Simulation summary

compound  system  method  remark  result
Ni(CH3C(O)CHC(CH2)O)(acac) adsorbed on Al-terminated NiAl(100)  acac: acetylacetonate  rev-vdW-DF2  some starts fell apart, so it may be short-lived  shortest Ni–Al bond length between adsorbate and surface 2.26 Å; shortest C–Al bond length between adsorbate and surface 2.13 Å; shortest O–Al bond length between adsorbate and surface 1.78 Å; r_max(C–C), adsorbate-internal bonds 1.54 Å; longest carbon-oxygen bond length in the adsorbate 1.48 Å; adsorbate Ni–C bond length 1.97 Å
NiI adsorbed on the (10-11) facet of Ni2Al3 with Al as the terminating layer  -  rev-vdW-DF2  -  shortest Ni–Al bond length between adsorbate and surface 2.36 Å; shortest I–Al bond length between adsorbate and surface 2.81 Å; adsorbate Ni–I bond length 2.53 Å